First-principles data

formula & space group & functional & r2SCAN superconducting transition temperature from isotropic Eliashberg theory [K] \\
\hline
ThNbC2 & Pnma & isotropic Eliashberg theory in r2SCAN & 1.1 \\